PET-MAD-S 1.6+D3(BJ) (machine-learned potential) predicts that NaYLuF₇ in Amm2 (remark: without LO-TO splitting) has a highest phonon wavenumber at q = 0 (without LO–TO splitting) of 538 1/cm. r2SCAN+D3(BJ) gives K2LaYO4 in P2/m (remark: without LO-TO splitting) a highest phonon wavenumber at q = 0 (without LO–TO splitting) of 492 1/cm. PET-MAD-S 1.6 (machine-learned potential) predicts that GeTa₃C₃Sn in Amm2 (remark: without LO-TO splitting) has a highest phonon wavenumber at q = 0 (without LO–TO splitting) of 638 1/cm. r²SCAN predicts that Ba₂Sn in I4/mmm (remark: doubtful: it relaxed to a cell whose proportions differ from the given one's by over 8%; without LO-TO splitting) has a highest phonon wavenumber at q = 0 (without LO–TO splitting) of 95 1/cm. PET-MAD-S 1.6 (machine-learned potential) gives RhCuAl₄ in R3̄m (remark: without LO-TO splitting) a highest phonon wavenumber at q = 0 (without LO–TO splitting) of 292 1/cm. PET-OMAD-S (machine-learned potential) predicts that MgLi₂SnTe₄ in I4̄ (under 2 GPa) (remark: without LO-TO splitting) has a highest phonon wavenumber at q = 0 (without LO–TO splitting) of 378 1/cm. SevenNet-0 (machine-learned potential) gives Mn₂Fe₂HfZrSi₄ in C222 (+5.4% shear deformation between [010] and [001]) (remark: doubtful: it relaxed to a cell whose proportions differ from the given one's by over 8%; without LO-TO splitting) a highest phonon wavenumber at q = 0 (without LO–TO splitting) of 500 1/cm. r2SCAN+D3(BJ) gives GaSbSeTe₂ in C2/m (remark: without LO-TO splitting) a highest phonon wavenumber at q = 0 (without LO–TO splitting) of 261 1/cm. PBEsol predicts that HfGeTe in P4/nmm (remark: without LO-TO splitting) has a highest phonon wavenumber at q = 0 (without LO–TO splitting) of 210 1/cm. r2SCAN+rVV10 gives PdSeO₃ in P2₁/m (-1.6% biaxial strain parallel to (001)) (remark: without LO-TO splitting) a highest phonon wavenumber at q = 0 (without LO–TO splitting) of 775 1/cm. PBEsol predicts that ZnCdCl₄ in P222₁ (remark: without LO-TO splitting) has a highest phonon wavenumber at q = 0 (without LO–TO splitting) of 298 1/cm. PBEsol gives HfZrO4 in I-4m2 (+0.75% biaxial strain in the (001) plane) (remark: without LO-TO splitting) a highest phonon wavenumber at q = 0 (without LO–TO splitting) of 619 1/cm. r²SCAN gives VCrPt4 in Pmmm (+3% uniaxial strain along [010], other dimensions held) (remark: doubtful; without LO-TO splitting) a highest phonon wavenumber at q = 0 (without LO–TO splitting) of 213 1/cm. HSE06 gives K₂Se in Fdd2 (remark: without LO-TO splitting) a highest phonon wavenumber at q = 0 (without LO–TO splitting) of 153 1/cm. PET-OMat-S (machine-learned potential) gives CoCuAl₂ in Imm2 (remark: without LO-TO splitting) a highest phonon wavenumber at q = 0 (without LO–TO splitting) of 384 1/cm. r2SCAN+D3(BJ) gives As₂Se₃ in P3̄m1 (+1.6% biaxial strain parallel to (0001)) (remark: without LO-TO splitting) a highest phonon wavenumber at q = 0 (without LO–TO splitting) of 250 1/cm. r²SCAN gives Cd₅Se₃Te₂ in R3m (under uniaxial strain of +0.75% in the [0001] direction) (remark: without LO-TO splitting) a highest phonon wavenumber at q = 0 (without LO–TO splitting) of 193 1/cm. vdW-DF2 gives Ti2WZn in Fm-3m (remark: without LO-TO splitting) a highest phonon wavenumber at q = 0 (without LO–TO splitting) of 222 1/cm. PET-OMat-S (machine-learned potential) gives HgIn₂PbBr₄ in C2/m (remark: without LO-TO splitting) a highest phonon wavenumber at q = 0 (without LO–TO splitting) of 118 1/cm. HSE06 gives K₂TlAsCl₆ in R3 (remark: doubtful: the cell may not be fully relaxed; without LO-TO splitting) a highest phonon wavenumber at q = 0 (without LO–TO splitting) of 259 1/cm. PBEsol predicts that BeSeO₄ in I4̄ (remark: without LO-TO splitting) has a highest phonon wavenumber at q = 0 (without LO–TO splitting) of 866 1/cm. GFN1-xTB (tight binding) gives In3GaAlP5 in R3m (remark: without LO-TO splitting) a highest phonon wavenumber at q = 0 (without LO–TO splitting) of 382 1/cm. r²SCAN gives Mg2SeTe in I-42d (+1.2% biaxial strain in the (001) plane) (remark: without LO-TO splitting) a highest phonon wavenumber at q = 0 (without LO–TO splitting) of 298 1/cm. PBEsol predicts that Tl2PdHgF6 in C2/m (remark: without LO-TO splitting) has a highest phonon wavenumber at q = 0 (without LO–TO splitting) of 501 1/cm. PET-OMAD-S (machine-learned potential) predicts that In₂Ga₂P₃Sb in Cmm2 (remark: without LO-TO splitting) has a highest phonon wavenumber at q = 0 (without LO–TO splitting) of 317 1/cm. PET-MAD-S 1.6 (machine-learned potential) predicts that HfTiNb₈ in Cmmm (remark: without LO-TO splitting) has a highest phonon wavenumber at q = 0 (without LO–TO splitting) of 209 1/cm. PBEsol predicts that MgZnSe2 in R3m (+1.5% biaxial strain in the (0001) plane) (remark: without LO-TO splitting) has a highest phonon wavenumber at q = 0 (without LO–TO splitting) of 287 1/cm. r²SCAN predicts that ScAlN₂ in P4̄m2 (remark: without LO-TO splitting) has a highest phonon wavenumber at q = 0 (without LO–TO splitting) of 669 1/cm. MACE-MPA-0+D3(BJ) (machine-learned potential) predicts that LiScNiPb in F4̄3m (remark: without LO-TO splitting) has a highest phonon wavenumber at q = 0 (without LO–TO splitting) of 436 1/cm. r²SCAN gives CuAuSn in I4/mmm (remark: without LO-TO splitting) a highest phonon wavenumber at q = 0 (without LO–TO splitting) of 172 1/cm. PBEsol gives VWRhPd in Pmmm (remark: without LO-TO splitting) a highest phonon wavenumber at q = 0 (without LO–TO splitting) of 250 1/cm. r²SCAN predicts that Al₄PAs₃ in I4̄2m (remark: without LO-TO splitting) has a highest phonon wavenumber at q = 0 (without LO–TO splitting) of 409 1/cm.